{"formula": "methylated amorphous SiO2 (a model of SiOCH), with 2.8 Si-CH3 and 1.4 OH per nm²", "case": "reaction O-H* + Ru(tmm)(CO)3 → O-Ru(CO)3(tmm·H)* (Ru(tmm)(CO)3 = tricarbonyl(trimethylenemethane)ruthenium) at a full inhibitor layer of butyl(dimethylamino)dimethylsilane (bound by SiMe2(nBu)(NMe2) + H* → SiC6H15* + C2H7N; 0.7 per nm²), 1.45 nm² cell", "xc": "HSE06-D3(BJ)//r2SCAN+rVV10", "remark": "not checked against measurements; a higher saddle may lie on the way; an unconfirmed saddle; one patch of a glass that a learned potential made; the slab may have a lower form", "apparent activation energy relative to the separated reactants [eV]": 1.03, "E_a from the adsorbed state [eV]": 1.70, "change in transition-state energy on inhibition, inhibited minus uninhibited, most favourable site on each surface [eV]": 0.59}